Computed values

Task: estimate the PBEsol ΔSCF on r²SCAN+rVV10 geometries result for a surface Ru atom (bonded to 9 Ru, and to O of the adsorbate; 0.1 Å above the adsorbate-free surface's top heavy atom; one of 4 alike) beside reacted O2 (split into 2 × O (on Ru)) on bare Ru(0001) slab (coverage 0.99 per nm²) (remark: other products may be lower).
Answer: Ru 3d5/2 binding energy (referenced to the Fermi level, calibrated to one measured line) 279.97 eV and Ru 3d5/2 CLS relative to the substrate component -0.03 eV

Task: estimate the r²SCAN ΔSCF on r²SCAN+rVV10 geometries result for a surface Ru atom (bonded to 6 Al and 4 Ru, and to C of the adsorbate; 0.1 Å above the adsorbate-free surface's top heavy atom; one of 2 alike) beside intact adsorbed CH3 on clean RuAl(110) (coverage 1.00 per nm²) (remark: its lab check passed, but had no case like this; its calibration, in a metal, may not carry over).
Answer: Ru 3d5/2 binding energy (referenced to the Fermi level, calibrated to one measured line) 278.76 eV